DFT results

LAK on r2SCAN geometries run on amorphous indium zinc oxide with an atomic In:Zn ratio of 2:1, In atom (bonded to 6 O; 3.47 Å from the defect) at interstitial H (charge -1; as H on metal; nearest metals Zn at 1.8 Å, In at 1.9 Å, Zn at 2.3 Å, Zn at 2.9 Å and In at 3.5 Å) (remark: such values missed their lab check, which had only other elements; a learned potential made the glass; usually not the lowest form at this charge; the sign means little, as η is near 1) finished: quadrupole coupling constant C_Q of ¹¹⁵In = -180 MHz
r²SCAN run on amorphous indium zinc oxide with an atomic In:Zn ratio of 1:1, In atom (bonded to 4 O at 2.06 to 2.11 Å), defect-free, melt-quenched sample 6 (remark: such values missed their lab check, which had only other elements; a learned potential made the glass) finished: quadrupole coupling constant C_Q of ¹¹⁵In = 355 MHz, quadrupolar asymmetry parameter ηQ = 0.23
r²SCAN run on amorphous indium gallium oxide with an atomic In:Ga ratio of 1:5, In atom (bonded to 5 O at 2.06 to 2.18 Å), defect-free, melt-quenched sample 3 (remark: such values missed their lab check, which had only other elements; a learned potential made the glass) finished: quadrupole coupling constant C_Q of ¹¹⁵In = 254 MHz, quadrupolar asymmetry parameter ηQ = 0.73
HSE06 on r2SCAN geometries run on In-Ga-Zn oxide (amorphous, 2:1:1 metal atomic ratio), In atom (bonded to 6 O; 3.91 Å from the defect) at interstitial H (charge +1; as a hydroxyl; nearest metals Zn at 2.5 Å, In at 2.6 Å, Zn at 2.7 Å, Ga at 2.9 Å and Zn at 2.9 Å) (remark: such values missed their lab check, which had only other elements; a learned potential made the glass; includes a lasting rearrangement of the glass) finished: quadrupole coupling constant C_Q of ¹¹⁵In = -321 MHz
LAK on r2SCAN geometries run on glassy InGaZnO4, In atom (bonded to 5 O; 3.90 Å from the defect) at an O vacancy holding two H (charge 0; as one H on metal and a hydroxyl; the missing O was bonded to 3 In; nearest metals In at 2.0 Å, In at 2.2 Å, In at 2.3 Å, Zn at 3.0 Å and In at 3.2 Å) (remark: such values missed their lab check, which had only other elements; a learned potential made the glass; includes a lasting rearrangement of the glass; the sign means little, as η is near 1) finished: quadrupole coupling constant C_Q of ¹¹⁵In = 267 MHz
HSE06 on r2SCAN geometries run on amorphous indium gallium oxide with an atomic In:Ga ratio of 2:1, In atom (bonded to 6 O; 3.70 Å from the defect) at an O vacancy (charge +2; the missing O was bonded to 2 In and 1 Ga; nearest metals Ga at 2.6 Å, In at 2.6 Å, In at 2.8 Å, In at 3.2 Å and In at 3.4 Å) (remark: such values missed their lab check, which had only other elements; a learned potential made the glass; includes a lasting rearrangement of the glass) finished: quadrupole coupling constant C_Q of ¹¹⁵In = 214 MHz
r²SCAN run on In-Ga-Zn oxide (amorphous, 1:2:1 metal atomic ratio), In atom (bonded to 5 O; to 6 O without the defect; 2.50 Å from the defect) at an O vacancy with two H 2.2 and 4.7 Å away (charge +2; as one H on metal and a hydroxyl; the missing O was bonded to 2 In, 1 Ga and 1 Zn; the metals nearest to the vacant site are Zn at 2.0 Å, Ga at 2.1 Å, In at 2.5 Å, In at 2.9 Å and Ga at 3.2 Å) (remark: such values missed their lab check, which had only other elements; a learned potential made the glass) finished: quadrupole coupling constant C_Q of ¹¹⁵In = -423 MHz, quadrupolar asymmetry parameter ηQ = 0.38
r²SCAN run on amorphous In-Ga-Zn oxide (In:Ga:Zn = 1:3:6), In atom (bonded to 5 O; 3.99 Å from the defect) at an O vacancy holding one H (charge +1; as H on metal; the missing O was bonded to 1 Ga and 3 Zn; nearest metals Zn at 1.6 Å, Ga at 2.3 Å, Zn at 2.5 Å, Ga at 3.0 Å and Zn at 3.2 Å) (remark: such values missed their lab check, which had only other elements; a learned potential made the glass) finished: quadrupole coupling constant C_Q of ¹¹⁵In = 296 MHz, quadrupolar asymmetry parameter ηQ = 0.52
LAK on r2SCAN geometries run on In-Ga-Zn oxide (amorphous, 10:1:1 metal atomic ratio), In atom (bonded to 5 O; 2.47 Å from the defect) at interstitial H (charge -1; as a hydroxyl; nearest metals In at 2.3 Å, Zn at 2.4 Å, In at 2.5 Å, In at 2.7 Å and In at 2.9 Å) (remark: such values missed their lab check, which had only other elements; a learned potential made the glass; it may ionize in a larger cell; metals trap two of the electrons, and in HSE06 such forms are almost never as stable as charge +1; includes a lasting rearrangement of the glass) finished: quadrupole coupling constant C_Q of ¹¹⁵In = -67 MHz
LAK on r2SCAN geometries run on In-Ga-Zn oxide (amorphous, 2:1:2 metal atomic ratio), In atom (with a share of the trapped electrons; neighbours O at 2.16, 2.19 and 2.21 Å; nearest metal Zn at 2.59 Å; 1.94 Å from the defect) at an O vacancy with one H 3.5 Å away (charge -1; as H on metal; the missing O was bonded to 1 In, 1 Ga and 1 Zn; the metals nearest to the vacant site are Zn at 1.7 Å, In at 1.9 Å, In at 2.4 Å, Zn at 3.3 Å and In at 3.4 Å) (remark: such values missed their lab check, which had only other elements; a learned potential made the glass; it may ionize in a larger cell; metals trap two of the electrons, and in HSE06 such forms are almost never as stable as charge +1) finished: quadrupole coupling constant C_Q of ¹¹⁵In = -262 MHz, quadrupolar asymmetry parameter ηQ = 0.20
HSE06 on r2SCAN geometries run on In-Ga-Zn oxide (amorphous, 2:3:1 metal atomic ratio), In atom (bonded to 5 O at 2.06 to 2.62 Å), defect-free, melt-quenched sample 3 (remark: such values missed their lab check, which had only other elements; a learned potential made the glass) finished: quadrupole coupling constant C_Q of ¹¹⁵In = 551 MHz
HSE06 on r2SCAN geometries run on In-Ga-Zn oxide (amorphous, 3:2:1 metal atomic ratio), In atom (bonded to 5 O; 3.41 Å from the defect) at interstitial H (charge -1; as a hydroxyl; nearest metals Ga at 2.3 Å, Ga at 2.6 Å, Zn at 2.6 Å, Ga at 2.7 Å and In at 2.9 Å) (remark: such values missed their lab check, which had only other elements; a learned potential made the glass; it may ionize in a larger cell; metals trap two of the electrons, and in HSE06 such forms are almost never as stable as charge +1) finished: quadrupole coupling constant C_Q of ¹¹⁵In = 217 MHz